trigonal ZnYCsCl6 in P312 by r2SCAN+rVV10 -> principal component of the electric field gradient at the zinc site -0.48 ×10²¹ V/m², electric field gradient asymmetry η at the zinc nucleus 0.00, size of the Zn NMR quadrupolar coupling C_Q 1.41 MHz, position of the highest-frequency peak in the zinc NQR spectrum 0.423 MHz, principal component of the electric field gradient at the chlorine site -5.60 ×10²¹ V/m², electric field gradient asymmetry η at the chlorine nucleus 0.96
rhombohedral Ga2ZnAu4 in R-3m by r2SCAN meta-GGA -> d_NN(Au–Ga) 2.60 angstrom, d_NN(Au–Zn) 2.71 angstrom
Sc5Ni2 in Ibam by r2SCAN meta-GGA -> absorption cross section per unit volume of a small sphere in water from 400 to 700 nm 15 μm²/μm³, absorption cross section per unit volume of a small sphere in water from 700 to 1350 nm 5.0 μm²/μm³
C9H7NaO7 in P-1 by r2SCAN+rVV10 -> heat of formation -0.76 eV/atom
rhombohedral Sn4Pt3 in R-3m by r2SCAN meta-GGA -> computed E_gap 0.00 eV
tetragonal Co9PrSi4 in I4/mcm by r2SCAN meta-GGA -> unscreened plasma frequency 2.27 eV, rms electron group velocity at E_F 2.58 ×10⁵ m/s, ρ_0 × λ 28.9 ×10⁻¹⁶ Ω m², plasma frequency along the direction where it is lowest 2.23 eV, Drude plasma energy (maximum over directions) 2.34 eV, best-axis ρλ 27.2 ×10⁻¹⁶ Ω m²
As2TeSeI2 in Pm by r2SCAN+rVV10 -> conduction-band effective mass 0.30 m₀
trigonal Pd2IrMg6 in P-3m1 by r2SCAN meta-GGA -> computed E_gap 0.00 eV
cubic zirconia in Fm-3m by r2SCAN meta-GGA -> Pugh ratio (K/G) 2.22, longitudinal speed of sound 8.14 km s⁻¹, speed of sound (transverse waves) 4.32 km s⁻¹, Debye-averaged speed of sound 4.83 km s⁻¹, T_Debye 647 K, amorphous limit of the lattice thermal conductivity 1.9 W m-1 K-1 [measured: ZrO2 (phase not stated): longitudinal speed of sound 7020 m/s (ceramic, sample density 5.70 g/cm3), transverse speed of sound 3660 m/s (ceramic, sample density 5.70 g/cm3)]
monoclinic CrSbS4 in C2/m by r2SCAN meta-GGA -> Néel temperature 132 K, MFA critical temperature T_c 251 K, Weiss constant θ -107 K, maximum spin wave speed c_max 29 km s⁻¹, lowest magnon velocity 3.3 km s⁻¹
orthorhombic CrLa2O5 in Pnma by r2SCAN+U -> number of 5d electrons per lanthanum atom in filled states 1.1, VBM-referenced center of mass of the occupied La 5d partial DOS -3.30 eV, number of 4f electrons per lanthanum atom in filled states 0.2, VBM-referenced center of mass of the occupied La 4f partial DOS -2.25 eV, number of 3d electrons per chromium atom in filled states 4.0, VBM-referenced center of mass of the occupied Cr 3d partial DOS -3.27 eV
trigonal Ba2TeBr2 in P-3m1 by r2SCAN+rVV10 -> volume per atom 39.7 A^3/atom
triclinic C4H6Cl4N2Te in P-1 by r2SCAN+rVV10 -> K_0 11 GPa
tetragonal Ru2TmGe2 in I4/mmm by r2SCAN meta-GGA -> interband imaginary permittivity ε″ at 3 eV 9.6, interband imaginary permittivity ε″ at 5 eV 9.4
orthorhombic AuPd5Sc6 in Cmmm by r2SCAN meta-GGA -> C11 176 GPa, C12 88.7 GPa, C13 97.8 GPa, C22 174 GPa, C23 96.6 GPa, C33 164 GPa
tetragonal Ga6Nd in P4/nbm by r2SCAN meta-GGA -> Nd 5d PDOS at E_F (states/eV/Nd atom) 0.25, Ga 4s PDOS at E_F (states/eV/Ga atom) 0.025, Ga 4p PDOS at E_F (states/eV/Ga atom) 0.070
hexagonal InPdGd in P-62m by r2SCAN meta-GGA -> number of 5s electrons per indium atom in filled states 1.1, occupied In 5s band center relative to the Fermi level -5.77 eV, number of 5p electrons per indium atom in filled states 2.2, occupied In 5p band center relative to the Fermi level -2.33 eV
Gd2RhGa4Ge2 in I4/mmm by r2SCAN meta-GGA -> number of 4p electrons per germanium atom in filled states 2.8, occupied Ge 4p band center relative to the Fermi level -2.59 eV
cubic RhFr3H6 in Fm-3m by r2SCAN meta-GGA -> formation energy relative to the convex hull 0.0 meV atom⁻¹, mass density 6.44 g/cc, formation energy per atom including spin-orbit coupling -0.343 eV/atom
rhombohedral GaRh4Ge3 in R3 by r2SCAN meta-GGA -> product of resistivity and electron mean free path along the least favourable axis 16.8 ×10⁻¹⁶ Ω m²
monoclinic Pu2UNa2S6 in C2/m by r2SCAN+rVV10 -> number of 6d electrons per uranium atom in filled states 2.3, number of 5f electrons per uranium atom in filled states 2.8, VBM-referenced center of mass of the occupied U 5f partial DOS -1.28 eV, number of 6d electrons per plutonium atom in filled states 2.0, number of 5f electrons per plutonium atom in filled states 5.3, VBM-referenced center of mass of the occupied Pu 5f partial DOS -0.98 eV
trigonal YLa2Ca2 in P-3m1 by r2SCAN meta-GGA -> principal component of the electric field gradient at the calcium site -0.45 ×10²¹ V/m², electric field gradient asymmetry η at the calcium nucleus 0.00, size of the Ca NMR quadrupolar coupling C_Q 0.441 MHz, position of the highest-frequency peak in the calcium NQR spectrum 0.095 MHz, principal component of the electric field gradient at the lanthanum site -1.61 ×10²¹ V/m², electric field gradient asymmetry η at the lanthanum nucleus 0.00
rhombohedral In7Cu2La3 in R-3m by r2SCAN meta-GGA -> unscreened plasma frequency 3.35 eV, rms electron group velocity at E_F 4.81 ×10⁵ m/s, ρ_0 × λ 23.7 ×10⁻¹⁶ Ω m², plasma frequency along the direction where it is lowest 3.03 eV, Drude plasma energy (maximum over directions) 3.49 eV, best-axis ρλ 22.3 ×10⁻¹⁶ Ω m²
Tl4Si5O12 in C2/c by r2SCAN meta-GGA -> number of 2p electrons per oxygen atom in filled states 5.1, VBM-referenced center of mass of the occupied O 2p partial DOS -3.60 eV